Computed values

Crystal  System  Method  Remark  Vertical distance from cation layer 13 to cation layer 14, counted from the surface with positive bound charge [Å]  Vertical distance from cation layer 14 to cation layer 15, counted from the surface with positive bound charge [Å]  Vertical distance from cation layer 15 to cation layer 16, counted from the surface with positive bound charge [Å]
a free-standing (011) film of 16 cation layers cut from polar orthorhombic (Pca21) HfO2  polar axis c, bare, faces named by its polarization as cut  r2SCAN+rVV10  not checked against measurements; the film left that phase as it relaxed, and what it became depends on the search; the phase may yet survive in DFT; a lower form may have been missed  1.281  2.491  1.131